Relaxed structures from a DFT study of interstitial O near the interface of monoclinic HfO2(001) on amorphous SiO2

They can include metastable forms and reference structures, such as a clean host or a free molecule. Learned potentials proposed many of the starting structures, and made any amorphous part.

A periodic cell (Hf50O179Si39, charge -1, net moment 1 μB), relaxed in r2SCAN:
268
Lattice="11.4649 0 0 0.1224 11.5557 0 0 0 26.6217" pbc="T T T"
O 10.605 1.772 0.036
O 8.021 8.882 0.122
O 3.474 11.24 0.149
O 1.306 6.639 0.152
O 6.173 3.999 0.283
O 9.613 5.228 0.502
O 0.664 9.228 0.489
O 2.854 2.413 0.557
O 5.545 6.992 0.586
O 7.506 0.24 0.678
Hf 3.644 6.621 0.684
Hf 5.723 11.379 0.805
Hf 10.049 8.967 0.981
Hf 0.887 2.137 1.142
Hf 7.766 4.403 1.24
Hf 9.216 0.75 1.391
Hf 4.75 3.096 1.393
Hf 0.17 5.508 1.533
Hf 2.471 10.018 1.485
Hf 6.867 7.916 1.636
O 1.256 0.244 1.788
O 8.383 2.637 1.825
O 3.687 4.904 1.782
O 5.909 9.627 1.927
O 10.681 7.29 1.988
O 7.772 6.109 2.435
O 10.176 10.623 2.403
O 5.565 1.408 2.47
O 0.946 3.719 2.477
O 3.311 8.29 2.504
O 10.87 1.679 2.717
O 8.655 8.601 2.717
O 6.359 3.967 2.838
O 1.629 6.197 2.845
O 3.925 10.916 2.775
O 3.564 2.789 3.241
O 10.344 5.045 3.191
O 1.287 9.676 3.247
O 8.211 0.507 3.307
O 5.892 7.487 3.437
Hf 0.383 11.494 3.636
Hf 7.183 2.226 3.707
Hf 2.648 4.577 3.663
Hf 9.53 6.898 3.687
Hf 4.856 9.267 3.724
Hf 4.011 0.995 4.05
Hf 10.898 3.292 4.106
Hf 1.796 7.877 4.078
Hf 8.694 10.241 4.092
Hf 6.338 5.63 4.157
O 1.974 0.719 4.425
O 8.901 2.985 4.516
O 4.346 5.311 4.503
O 6.676 9.955 4.472
O 11.243 7.508 4.559
O 10.57 10.493 5.047
O 5.899 1.254 5.082
O 1.328 3.578 5.071
O 8.237 5.874 5.098
O 3.659 8.182 5.138
O 11.172 1.413 5.336
O 6.63 3.718 5.401
O 2.085 6.022 5.421
O 8.969 8.328 5.381
O 4.391 10.657 5.354
O 3.617 1.994 5.924
O 10.525 4.346 5.936
O 1.381 8.923 5.902
O 8.298 11.24 5.936
O 5.973 6.561 6.039
Hf 1.606 1.688 6.278
Hf 8.514 4.006 6.333
Hf 10.873 8.572 6.331
Hf 6.294 10.906 6.297
Hf 3.942 6.305 6.37
Hf 9.92 0.366 6.699
Hf 5.338 2.702 6.728
Hf 3.111 9.6 6.727
Hf 0.785 5.018 6.765
Hf 7.713 7.301 6.775
O 8.985 2.189 7.145
O 6.729 9.077 7.123
O 2.144 11.396 7.053
O 4.389 4.493 7.165
O 11.325 6.811 7.241
O 10.888 10.231 7.649
O 6.219 0.998 7.684
O 1.657 3.313 7.702
O 8.575 5.615 7.753
O 4.006 7.916 7.763
O 4.784 10.477 7.944
O 0.106 1.245 7.959
O 7.028 3.579 8.006
O 2.449 5.876 8.056
O 9.355 8.149 8.053
O 8.827 0.032 8.527
O 1.997 9.248 8.505
O 4.281 2.388 8.559
O 11.146 4.658 8.616
O 6.657 6.986 8.688
Hf 7.909 1.821 8.908
Hf 5.663 8.763 8.946
Hf 1.082 11.061 8.881
Hf 3.317 4.168 8.98
Hf 10.225 6.466 9.068
Hf 4.699 0.552 9.292
Hf 0.151 2.852 9.365
Hf 7.088 5.16 9.422
Hf 9.366 9.789 9.364
Hf 2.476 7.515 9.456
O 2.699 0.205 9.683
O 7.38 9.497 9.751
O 9.63 2.38 9.89
O 5.08 4.849 9.89
O 0.511 7.063 9.941
O 11.239 10.079 10.223
O 6.576 0.801 10.278
O 2.004 3.138 10.3
O 8.946 5.312 10.364
O 4.408 7.693 10.404
O 7.314 3.248 10.542
O 5.121 10.194 10.528
O 0.446 0.945 10.557
O 2.808 5.564 10.659
O 9.662 7.865 10.764
O 4.3 1.58 11.091
O 2.087 8.815 11.113
O 8.948 10.93 11.156
O 11.233 3.835 11.265
Hf 2.295 1.173 11.531
O 6.696 6.09 11.541
Hf 9.188 3.591 11.581
Hf 4.686 5.894 11.645
Hf 7.036 10.444 11.618
Hf 11.541 8.235 11.726
Hf 6.105 2.175 11.808
Hf 3.824 9.443 11.907
Hf 10.727 11.517 11.851
Hf 1.522 4.568 12.039
Hf 8.36 7.014 12.421
O 7.488 8.748 12.405
O 2.989 11.112 12.382
O 4.972 3.833 12.524
O 1.418 6.873 12.598
O 10.99 9.825 12.742
O 9.605 1.627 12.848
O 2.502 2.865 12.835
O 7.175 0.658 12.915
O 9.306 4.946 13.046
O 3.967 7.713 13.036
O 7.582 3.065 13.057
O 5.429 10.495 13.108
O 0.666 0.655 13.169
O 10.433 7.072 13.241
O 3.247 5.391 13.298
O 4.747 1.582 13.638
Si 3.946 3.072 13.558
Si 2.672 6.885 13.619
Si 8.208 1.704 13.687
O 0.434 4.768 13.668
Si 10.532 5.554 13.932
Si 5.014 0.033 14.264
O 1.551 9.831 14.326
O 7.937 6.901 14.4
Si 0.81 11.31 14.502
O 3.731 3.477 15.066
O 2.245 7.418 15.1
O 3.913 11.037 15.123
O 10.781 11.083 15.139
O 8.115 1.723 15.317
O 9.061 9.082 15.294
O 6.113 0.237 15.424
O 10.244 5.278 15.506
Si 1.589 8.821 15.606
O 1.52 0.444 15.73
Si 8.235 7.745 15.726
Si 10.297 9.8 16.015
O 11.532 8.732 16.136
Si 6.786 1.432 16.267
Si 2.887 11.149 16.345
O 5.852 2.767 16.405
O 6.886 8.25 16.45
Si 4.456 3.604 16.489
O 4.647 5.189 16.723
O 2.464 9.618 16.731
O 9.081 6.988 16.929
Si 10.223 5.837 17.018
O 0.263 6.354 17.358
O 9.829 10.259 17.482
O 3.328 0.399 17.616
O 3.38 3.038 17.551
O 4.657 7.765 17.599
O 7.025 0.906 17.775
Si 6.087 8.521 17.807
Si 4.289 6.219 17.925
O 5.992 10.106 18.091
O 9.916 4.769 18.239
O 2.73 6.163 18.293
Si 2.85 1.76 18.377
O 1.25 1.723 18.603
Si 1.182 6.263 18.686
Si 6.773 11.303 18.874
O 5.245 5.716 19.131
O 6.774 7.858 19.127
Si 9.749 10.567 19.061
O 10.519 0.328 19.329
O 0.75 4.939 19.51
O 8.197 10.802 19.471
Si 10.693 4.394 19.649
O 0.871 7.555 19.582
Si 0.133 1.44 19.762
O 3.601 1.82 19.785
O 10.331 9.303 19.906
O 10.768 2.814 19.968
Si 6.311 6.577 19.993
O 5.658 0.219 20.075
O 1.354 9.982 20.316
O 7.607 5.709 20.375
Si 0.299 8.762 20.451
Si 4.331 0.81 20.801
O 10.02 5.133 20.936
O 0.915 0.905 21.098
O 7.071 2.24 21.186
O 5.516 7.004 21.346
O 3.415 11.209 21.261
Si 1.816 11.059 21.434
Si 8.589 5.4 21.627
O 5.537 4.402 21.863
O 0.222 8.317 22.014
O 4.598 1.7 22.109
Si 6.659 3.312 22.36
Si 5.146 5.872 22.447
O 8.093 4.08 22.456
O 8.489 6.626 22.699
O 3.616 5.968 22.918
O 1.413 10.46 22.896
Si 0.523 9.162 23.368
Si 4.532 2.241 23.645
O 6.086 6.084 23.738
O 6.128 2.65 23.758
O 3.707 3.588 23.943
Si 7.475 6.844 23.973
O 10.579 9.612 23.997
O 1.541 5.003 24.159
Si 3.14 5.075 24.202
O 10.449 0.576 24.304
O 11.421 2.923 24.328
O 7.191 8.39 24.252
O 3.698 1.147 24.487
O 1.254 8.299 24.529
O 8.282 10.659 24.62
O 10.553 5.365 24.695
Si 9.864 10.779 24.841
Si 0.324 4.364 24.969
Si 11.358 1.562 25.178
O 8.11 6.157 25.3
Si 7.325 9.565 25.362
O 3.64 5.686 25.588
O 1.383 1.188 25.747
Si 9.658 6.16 25.769
O 5.947 10.224 25.799
O 10.232 7.624 26.04
Si 3.279 1.175 26.084
Si 1.407 8.134 26.134
O 10.064 10.739 26.455
O 4.925 1.571 26.565
O 0.577 4.091 26.572
O 2.949 8.515 26.566

A periodic cell (Hf50O179Si39, charge -2), relaxed in r2SCAN:
268
Lattice="11.4649 0 0 0.1224 11.5557 0 0 0 26.6217" pbc="T T T"
O 5.05 1.581 0.011
O 10.316 2.005 0.103
O 1.241 6.75 0.142
O 2.957 8.583 0.068
O 7.962 8.818 0.142
O 6.142 4.026 0.303
O 3.568 11.241 0.294
O 0.637 9.29 0.518
O 2.84 2.343 0.611
O 9.588 5.284 0.564
O 7.526 0.237 0.658
O 5.469 6.984 0.668
Hf 3.558 6.651 0.772
Hf 5.798 11.298 0.791
Hf 10.027 8.999 0.967
Hf 0.804 2.123 1.061
Hf 7.747 4.415 1.24
Hf 9.199 0.783 1.413
Hf 4.769 3.115 1.456
Hf 0.16 5.545 1.506
Hf 2.461 10.04 1.565
Hf 6.841 7.888 1.663
O 1.233 0.262 1.802
O 3.666 4.874 1.781
O 8.299 2.647 1.877
O 10.664 7.327 1.982
O 5.9 9.62 1.96
O 0.94 3.742 2.446
O 10.163 10.641 2.417
O 5.555 1.389 2.523
O 7.754 6.101 2.464
O 3.313 8.297 2.577
O 10.849 1.7 2.708
O 8.637 8.617 2.72
O 6.316 3.979 2.85
O 1.664 6.232 2.795
O 3.893 10.892 2.873
O 10.362 5.078 3.2
O 8.2 0.518 3.335
O 3.588 2.808 3.293
O 1.272 9.69 3.292
O 5.909 7.497 3.492
Hf 2.634 4.578 3.647
Hf 0.376 11.523 3.638
Hf 7.177 2.238 3.72
Hf 9.533 6.92 3.68
Hf 4.864 9.274 3.772
Hf 4.025 0.997 4.075
Hf 10.909 3.314 4.082
Hf 1.808 7.88 4.095
Hf 8.703 10.248 4.093
Hf 6.338 5.63 4.179
O 1.975 0.741 4.429
O 8.911 3.011 4.511
O 4.339 5.337 4.493
O 6.687 9.979 4.481
O 11.251 7.517 4.553
O 5.912 1.256 5.12
O 1.334 3.581 5.065
O 8.251 5.883 5.115
O 10.582 10.498 5.053
O 3.675 8.182 5.175
O 11.173 1.425 5.319
O 6.641 3.725 5.402
O 2.08 6.029 5.401
O 8.976 8.336 5.371
O 4.413 10.661 5.392
O 3.629 1.988 5.95
O 10.543 4.352 5.936
O 1.399 8.918 5.921
O 8.32 11.234 5.955
O 5.985 6.54 6.07
Hf 1.616 1.699 6.265
Hf 8.536 4.014 6.327
Hf 10.885 8.585 6.317
Hf 6.318 10.914 6.311
Hf 3.95 6.305 6.364
Hf 9.943 0.375 6.69
Hf 5.361 2.698 6.733
Hf 3.134 9.602 6.74
Hf 0.801 5.024 6.756
Hf 7.737 7.297 6.775
O 2.162 11.399 7.037
O 9.007 2.197 7.131
O 4.398 4.486 7.144
O 6.741 9.063 7.104
O 11.345 6.817 7.225
O 10.917 10.239 7.641
O 6.255 1.002 7.696
O 1.685 3.326 7.699
O 8.618 5.613 7.776
O 4.038 7.912 7.777
O 0.135 1.264 7.934
O 7.057 3.589 8.002
O 2.477 5.886 8.033
O 9.384 8.159 8.021
O 4.818 10.476 7.951
O 8.881 0.057 8.529
O 2.038 9.26 8.512
O 4.319 2.395 8.562
O 11.181 4.675 8.618
O 6.712 6.994 8.7
Hf 7.955 1.838 8.903
Hf 5.703 8.764 8.94
Hf 1.125 11.082 8.858
Hf 3.353 4.173 8.962
Hf 10.271 6.487 9.049
Hf 4.747 0.555 9.288
Hf 9.418 9.795 9.336
Hf 0.196 2.863 9.355
Hf 7.141 5.165 9.429
Hf 2.538 7.518 9.442
O 2.744 0.21 9.666
O 7.426 9.52 9.705
O 9.676 2.419 9.877
O 5.132 4.86 9.853
O 0.566 7.08 9.907
O 11.296 10.094 10.191
O 6.631 0.801 10.263
O 2.055 3.136 10.294
O 9.002 5.371 10.427
O 4.465 7.692 10.399
O 0.493 0.962 10.512
O 7.373 3.261 10.535
O 5.173 10.191 10.517
O 2.861 5.561 10.623
O 9.725 7.905 10.704
O 4.355 1.582 11.073
O 2.152 8.828 11.101
O 8.998 10.928 11.122
O 11.292 3.847 11.26
Hf 2.345 1.18 11.511
O 6.749 6.071 11.531
Hf 9.258 3.615 11.6
Hf 4.746 5.885 11.617
Hf 7.095 10.433 11.589
Hf 0.155 8.24 11.683
Hf 6.167 2.164 11.787
Hf 10.775 11.517 11.793
Hf 3.887 9.444 11.907
Hf 1.587 4.566 12.028
Hf 8.462 6.997 12.341
O 7.56 8.717 12.333
O 3.086 11.132 12.364
O 5.035 3.811 12.476
O 1.505 6.854 12.536
O 11.025 9.822 12.686
O 9.679 1.643 12.778
O 2.563 2.862 12.837
O 7.253 0.65 12.871
O 7.64 3.06 13.037
O 4.043 7.699 13.015
O 0.74 0.64 13.074
O 9.415 4.895 13.138
O 10.533 7.045 13.121
O 5.522 10.479 13.078
O 3.326 5.374 13.25
Si 4.024 3.058 13.532
O 4.773 1.544 13.607
Si 8.289 1.694 13.629
Si 2.747 6.86 13.57
O 0.53 4.773 13.67
Si 10.648 5.592 13.957
Si 5.057 0 14.241
O 1.633 9.782 14.19
O 8.15 6.942 14.326
Si 0.881 11.262 14.386
O 3.935 3.528 15.026
O 2.292 7.361 15.044
O 10.837 11.052 14.989
O 3.997 10.868 15.07
O 8.243 1.687 15.247
O 6.149 0.284 15.38
Si 1.567 8.752 15.463
O 8.906 9.227 15.457
O 1.612 0.397 15.59
O 10.52 5.514 15.574
Si 8.245 7.74 15.707
O 11.454 8.595 15.742
Si 10.349 9.791 15.906
Si 6.924 1.424 16.208
Si 2.918 11.048 16.249
O 6.768 7.82 16.336
O 6.041 2.787 16.409
Si 4.616 3.594 16.479
O 2.346 9.563 16.64
O 4.708 5.174 16.788
O 9.108 7.083 16.935
Si 10.339 6.052 17.098
O 10.351 10.265 17.424
O 3.429 0.267 17.486
O 3.551 2.919 17.46
O 7.298 0.808 17.642
O 0.221 6.79 17.619
O 4.581 7.752 17.592
Si 6.101 8.349 17.701
O 6.392 9.929 17.696
Si 4.191 6.204 17.94
O 2.621 6.076 18.231
Si 3.051 1.631 18.292
O 10.027 4.936 18.26
O 1.471 1.709 18.527
Si 7.123 11.066 18.602
Si 1.234 6.615 18.875
Si 10.153 10.688 18.967
O 6.674 7.786 19.123
O 10.591 0.626 19.154
O 5.036 5.75 19.233
O 8.546 10.622 19.236
O 3.922 1.616 19.612
O 1.493 7.998 19.636
Si 0.329 1.576 19.692
Si 10.706 4.572 19.728
O 6.054 11.345 19.75
O 11.109 3.034 19.809
O 0.565 5.51 19.858
O 10.966 9.673 19.913
Si 6.163 6.56 20.052
O 7.411 5.609 20.374
Si 0.97 9.26 20.527
Si 4.922 0.758 20.552
O 2.045 10.437 20.553
O 0.969 1.048 21.045
O 5.97 1.911 21.045
O 9.734 4.839 21.008
O 5.453 6.997 21.454
O 4.085 11.429 21.484
Si 8.267 5.055 21.634
Si 2.27 0.175 21.726
O 5.107 4.394 21.735
O 0.7 8.739 22.049
Si 6.027 3.098 22.122
O 7.557 3.689 22.209
O 2.786 1.742 22.381
Si 4.935 5.834 22.468
O 8.248 6.19 22.816
O 3.429 6.016 22.969
O 1.808 10.895 23.079
O 5.324 2.417 23.412
Si 0.895 9.592 23.411
Si 3.693 2.22 23.59
O 5.869 5.841 23.8
O 10.894 9.97 23.994
Si 7.264 6.585 24.06
O 3.264 3.643 24.229
O 1.302 5.275 24.185
O 11.225 3.04 24.307
Si 2.902 5.206 24.283
O 7.037 8.161 24.289
O 9.98 0.809 24.389
O 8.345 10.338 24.528
O 1.433 8.566 24.576
O 3.438 1.089 24.704
O 10.334 5.392 24.709
Si 9.842 10.831 24.831
Si 0.164 4.463 24.949
Si 11.01 1.726 25.213
Si 7.3 9.39 25.321
O 7.933 6.06 25.462
O 3.492 5.844 25.626
O 0.957 1.24 25.808
Si 9.523 6.198 25.817
O 5.982 10.175 25.772
O 10.106 7.671 26.01
Si 1.438 8.251 26.149
Si 3.489 1.17 26.271
O 0.521 4.169 26.538
O 10.016 10.785 26.46

A periodic cell (Hf50O179Si39, net moment 2 μB), relaxed in r2SCAN:
268
Lattice="11.4649 0 0 0.1224 11.5557 0 0 0 26.6217" pbc="T T T"
O 10.593 1.773 0.046
O 8.013 8.888 0.15
O 1.298 6.62 0.157
O 3.432 11.231 0.151
O 6.161 3.991 0.276
O 9.581 5.199 0.526
O 0.626 9.223 0.485
O 2.824 2.426 0.563
Hf 3.62 6.548 0.61
O 5.508 6.994 0.55
O 7.398 0.257 0.757
Hf 10.022 8.927 1.003
Hf 5.481 11.344 0.952
Hf 0.877 2.132 1.149
Hf 7.753 4.364 1.244
Hf 9.298 0.73 1.436
Hf 4.741 3.092 1.391
Hf 0.157 5.489 1.546
Hf 2.413 9.981 1.504
Hf 6.848 7.858 1.633
O 1.238 0.236 1.803
O 8.341 2.559 1.785
O 3.683 4.891 1.778
O 5.918 9.572 1.944
O 10.678 7.271 1.998
O 7.752 6.069 2.437
O 10.184 10.591 2.424
O 5.58 1.373 2.456
O 0.935 3.691 2.49
O 3.285 8.311 2.533
O 10.827 1.649 2.709
O 8.647 8.567 2.718
O 3.978 10.927 2.692
O 6.355 3.922 2.836
O 1.625 6.173 2.847
O 3.585 2.773 3.239
O 10.337 5.023 3.194
O 8.191 0.465 3.269
O 1.275 9.667 3.259
O 5.88 7.451 3.434
Hf 7.188 2.201 3.72
Hf 2.651 4.565 3.675
Hf 9.53 6.878 3.705
Hf 4.858 9.23 3.727
Hf 0.386 11.478 3.668
Hf 4.008 0.985 4.071
Hf 10.904 3.282 4.126
Hf 1.801 7.85 4.097
Hf 8.688 10.206 4.108
Hf 6.339 5.597 4.169
O 1.986 0.696 4.421
O 8.905 2.958 4.499
O 4.35 5.285 4.501
O 6.676 9.928 4.474
O 11.243 7.491 4.56
O 5.899 1.24 5.071
O 1.342 3.563 5.073
O 8.244 5.855 5.098
O 3.669 8.159 5.146
O 10.569 10.481 5.054
O 11.187 1.398 5.326
O 4.386 10.644 5.323
O 6.643 3.7 5.394
O 2.093 6.011 5.412
O 8.972 8.318 5.376
O 3.625 1.978 5.922
O 10.533 4.329 5.929
O 1.387 8.91 5.897
O 8.297 11.239 5.92
O 5.981 6.541 6.036
Hf 1.613 1.679 6.294
Hf 8.519 3.995 6.342
Hf 10.878 8.562 6.34
Hf 6.293 10.893 6.298
Hf 3.95 6.294 6.379
Hf 9.925 0.354 6.709
Hf 5.348 2.693 6.738
Hf 3.118 9.587 6.733
Hf 0.797 5.009 6.775
Hf 7.719 7.289 6.784
O 2.156 11.386 7.044
O 8.998 2.179 7.133
O 6.74 9.069 7.112
O 4.4 4.479 7.155
O 11.34 6.8 7.233
O 10.901 10.22 7.647
O 6.231 0.986 7.673
O 1.671 3.3 7.7
O 8.591 5.6 7.751
O 4.02 7.904 7.762
O 0.12 1.237 7.949
O 4.794 10.467 7.929
O 7.041 3.569 7.995
O 2.463 5.865 8.042
O 9.37 8.14 8.04
O 8.843 0.026 8.52
O 2.01 9.242 8.496
O 4.298 2.383 8.554
O 11.164 4.653 8.609
O 6.68 6.986 8.68
Hf 7.929 1.818 8.909
Hf 5.682 8.761 8.949
Hf 1.101 11.058 8.884
Hf 3.338 4.165 8.984
Hf 10.246 6.465 9.07
Hf 4.715 0.545 9.294
Hf 0.171 2.847 9.371
Hf 7.11 5.158 9.428
Hf 9.386 9.777 9.37
Hf 2.501 7.51 9.459
O 2.716 0.204 9.675
O 7.397 9.5 9.74
O 9.65 2.385 9.878
O 5.101 4.856 9.866
O 0.534 7.057 9.932
O 11.264 10.082 10.217
O 6.6 0.8 10.266
O 2.029 3.138 10.297
O 8.975 5.325 10.37
O 4.437 7.696 10.391
O 0.466 0.948 10.548
O 7.341 3.251 10.528
O 5.144 10.199 10.521
O 2.832 5.569 10.642
O 9.687 7.88 10.74
O 4.324 1.577 11.081
O 2.118 8.818 11.1
O 8.975 10.925 11.15
O 11.26 3.834 11.259
Hf 2.315 1.184 11.533
O 6.724 6.085 11.518
Hf 9.218 3.596 11.585
Hf 4.713 5.899 11.633
Hf 7.06 10.446 11.62
Hf 0.106 8.235 11.716
Hf 6.132 2.174 11.796
Hf 3.851 9.454 11.906
Hf 10.755 11.517 11.851
Hf 1.549 4.576 12.04
Hf 8.391 7.011 12.406
O 7.508 8.742 12.386
O 3.022 11.124 12.372
O 5.003 3.84 12.475
O 1.452 6.88 12.588
O 11.026 9.821 12.73
O 9.638 1.64 12.822
O 2.536 2.878 12.836
O 7.212 0.662 12.895
O 7.607 3.071 13.036
O 4.009 7.714 13.014
O 0.711 0.67 13.15
O 9.342 4.936 13.064
O 5.451 10.509 13.11
O 10.462 7.071 13.205
O 3.281 5.4 13.266
Si 3.992 3.095 13.538
O 4.776 1.598 13.629
Si 2.712 6.892 13.602
Si 8.242 1.713 13.665
O 0.465 4.778 13.664
Si 10.567 5.569 13.939
Si 5.038 0.05 14.27
O 1.618 9.856 14.297
O 7.99 6.91 14.376
Si 0.862 11.328 14.487
O 3.849 3.58 15.022
O 2.299 7.429 15.08
O 10.816 11.084 15.071
O 3.946 11.07 15.151
O 8.166 1.75 15.29
O 9.037 9.12 15.327
O 6.163 0.262 15.4
O 10.32 5.345 15.525
Si 1.625 8.83 15.567
O 1.542 0.457 15.737
Si 8.234 7.752 15.716
O 11.545 8.701 16.009
Si 10.341 9.804 15.959
Si 6.844 1.452 16.242
O 5.891 2.767 16.423
O 6.841 8.179 16.396
Si 2.905 11.163 16.369
Si 4.503 3.622 16.482
O 2.456 9.629 16.722
O 4.718 5.186 16.806
O 9.059 7.004 16.933
Si 10.226 5.886 17.044
O 3.348 3.01 17.425
O 10.011 10.297 17.447
O 0.214 6.477 17.462
O 4.623 7.793 17.58
O 3.347 0.375 17.66
O 7.148 0.912 17.73
Si 6.068 8.532 17.752
Si 4.27 6.249 17.947
O 6.077 10.13 17.954
O 9.919 4.786 18.239
O 2.7 6.138 18.243
Si 2.993 1.778 18.405
Si 1.19 6.314 18.738
O 1.433 1.76 18.819
Si 6.899 11.265 18.778
Si 9.884 10.578 19.02
O 6.727 7.936 19.116
O 5.156 5.831 19.232
O 10.638 0.341 19.346
O 8.317 10.764 19.381
O 3.992 1.994 19.632
O 0.716 5.011 19.574
Si 10.671 4.423 19.664
O 1.04 7.607 19.677
Si 0.2 1.483 19.844
O 10.43 9.299 19.866
O 5.814 0.147 20.005
O 10.791 2.84 19.962
Si 6.243 6.711 20.042
O 7.541 5.839 20.406
O 1.375 10.06 20.441
Si 0.367 8.794 20.5
Si 5.09 1.436 20.655
O 6.341 2.444 20.923
O 9.937 5.121 20.944
O 0.86 0.983 21.262
O 5.481 7.202 21.404
O 3.374 11.152 21.354
Si 8.506 5.406 21.626
Si 1.754 11.141 21.587
O 5.373 4.625 21.839
O 4.267 1.447 22.076
O 0.186 8.36 22.06
Si 6.436 3.445 22.188
O 7.927 4.046 22.323
Si 5.048 6.073 22.484
O 8.439 6.575 22.771
O 3.52 6.119 22.974
O 1.29 10.53 23.03
Si 0.457 9.18 23.429
Si 4.337 2.224 23.512
O 5.917 2.68 23.543
O 3.486 3.583 23.705
O 5.992 6.181 23.789
Si 7.421 6.86 24.021
Si 3.042 5.076 24.137
O 10.509 9.582 24.102
O 1.441 5.088 24.168
O 10.422 0.571 24.334
O 11.429 2.911 24.329
O 7.171 8.422 24.296
O 3.621 1.193 24.511
O 1.214 8.289 24.551
O 10.449 5.308 24.708
O 8.23 10.71 24.67
Si 9.814 10.798 24.881
Si 0.268 4.367 24.972
Si 11.349 1.56 25.185
O 8.038 6.174 25.365
Si 7.308 9.583 25.409
O 3.612 5.534 25.568
O 1.358 1.169 25.775
Si 9.599 6.132 25.793
O 5.972 10.291 25.916
Si 3.234 1.187 26.092
O 10.205 7.583 26.07
Si 1.379 8.117 26.144
O 9.967 10.781 26.516
O 4.877 1.547 26.599
O 0.544 4.088 26.575
O 2.922 8.49 26.585
